DFT results

Q: What does hybrid DFT (HSE06) give for a (110)-oriented slab of AuBi (~10 Å thick, outermost Au replaced by Ag)?
A: The electronic density of states near the Fermi level (within about 0.2 eV) is 0.495 states/eV per atom.